Simulation summary

OFR2 gives C$_\text{N}$ (site 6 of 8) in Al2 N8 Si3 Zn3 (Pm, No. 6) (sublattice concentration 1/16) (remark: doubtful: it includes the strain energy of another functional's geometry) an energy of substitution of 1.3 eV.
TM predicts that Au$_\text{Pd}$ in Pd1 Sb1 Sr1 (P6$_3$/mmc, No. 194) (sublattice concentration 1/12) (remark: doubtful: it includes the strain energy of another functional's geometry) has an energy of substitution of 0.0 eV.
r²SCAN predicts that Ga$_\text{In}$ in Ag1 In1 Mg2 Se4 (I-42m, No. 121) (sublattice concentration 1/5) has an energy of substitution of 0.0 eV.
PET-OMat-S (machine-learned potential) predicts that Ga substituting for Al (13-fold site) in Mn3Al9Si (P63/mmc) (1 in 18) has an energy of substitution of 0.3 eV.
HSE predicts that S substituting for O (next to 1 Cd and 5 Mg) in Mg3CdO4 (Cmmm) (1 in 16) has an energy of substitution of 3.6 eV.
r²SCAN+rVV10 gives Zn substituting for Pd in PtPdCu6 (P4/mmm) (1 in 4) (remark: doubtful: it includes the strain energy of another functional's geometry) an energy of substitution of -0.1 eV.
vdW-DF-cx predicts that P$_\text{N}$ in Ag1 B1 C4 N4 (P-43m, No. 215) (sublattice concentration 1/16) (remark: doubtful: it includes the strain energy of another functional's geometry) has an energy of substitution of 1.9 eV.
BEEF-vdW gives In$_\text{Ge}$ in natisite-type Na$_2$TiGeO$_5$ (sublattice concentration 1/4) (remark: doubtful: it includes the strain energy of another functional's geometry) an energy of substitution of 3.2 eV.